Within r²SCAN with semicore states, an O atom (bonded to 2 In and 1 Zn at 1.94 to 2.07 Å) in InGaZnO4 (amorphous, low density, 5.53 g/cm³) (defect-free, quenched sample 5) (remark: such values missed their lab check; a learned potential made the glass) is found to have a C_Q(¹⁷O) of 4.74 MHz.